Within r²SCAN, Zr segregated at the Σ9 (114)[1-10] symmetric tilt grain boundary in bcc Mo (substituting on the most open Mo site, one solute atom per 0.84 nm²) (remark: this method missed its lab check) is found to have a segregation energy from a substitutional site in bulk Mo (negative if bound) of -1.52 eV.